1. Zn4SeSTe2 (space group I-4): WC (remark: doubtful: it includes the strain energy of another functional's geometry) mixing energy relative to Zn2SeTe and Zn2STe in the I-42d structure 1.118 meV per atom